DFT results

Within BEEF-vdW, rhombohedral perovskite LaCuO3 (uniaxial strain ∥ [11-20]: +2%) is found to have an optical reflectance for 589 nm light of 44.58 %, an index of refraction n for 589 nm light of 1.280, an extinction coefficient κ (λ = 589 nm) of 2.010, an index of refraction n for 193 nm light of 2.313 and an extinction coefficient κ (λ = 193 nm) of 0.473.

Within DFT (PBEsol), SrO (P63/mmc) (-2% biaxial strain in the (11-20) plane) is found to have an optical reflectance for 589 nm light of 13.11 %, an index of refraction n for 589 nm light of 2.135, an extinction coefficient κ (λ = 589 nm) of 0.000, an index of refraction n for 193 nm light of 1.828 and an extinction coefficient κ (λ = 193 nm) of 0.640. In the lab, unstrained SrO (Fm-3m) shows a refractive index of 1.87 (average index).

cadmium diarsenide (I4122, no. 98) ((110) in-plane biaxial strain of +2%) was studied in DFT-LDA, where its optical reflectance for 589 nm light equals 51.15 %, its index of refraction n for 589 nm light equals 4.839, its extinction coefficient κ (λ = 589 nm) equals 2.351, its index of refraction n for 193 nm light equals 1.065 and its extinction coefficient κ (λ = 193 nm) equals 2.198.

Within r2SCAN meta-GGA, Rb2Al2PbSn (P4mm, no. 99) (remark: doubtful) is found to have an optical reflectance for 589 nm light of 54.29 % and an extinction coefficient κ (λ = 589 nm) of 3.032.

In2Al2SbAs3 (Cmmm, no. 65) was studied in DFT (PBEsol), where its optical reflectance for 589 nm light equals 61.22 %, its index of refraction n for 589 nm light equals 5.058, its index of refraction n for 193 nm light equals 0.847 and its extinction coefficient κ (λ = 193 nm) equals 2.378.

VCrIr6 (P4/mmm) was studied in r2SCAN meta-GGA, where its optical reflectance for 589 nm light equals 65.08 %, its index of refraction n for 589 nm light equals 4.699, its extinction coefficient κ (λ = 589 nm) equals 4.621, its index of refraction n for 193 nm light equals 0.998 and its extinction coefficient κ (λ = 193 nm) equals 2.285.

MgVCo4Ga2 (P4/mmm, no. 123) was studied in r2SCAN meta-GGA, where its optical reflectance for 589 nm light equals 56.40 %, its index of refraction n for 589 nm light equals 4.361, its extinction coefficient κ (λ = 589 nm) equals 3.356, its index of refraction n for 193 nm light equals 1.628 and its extinction coefficient κ (λ = 193 nm) equals 2.001.

Within DFT (PBEsol), TaNbRh6 (P4/mmm, no. 123) ((001) in-plane biaxial strain of -3%) is found to have an optical reflectance for 589 nm light of 61.24 %, an index of refraction n for 589 nm light of 4.628, an extinction coefficient κ (λ = 589 nm) of 4.011, an index of refraction n for 193 nm light of 0.904 and an extinction coefficient κ (λ = 193 nm) of 2.367.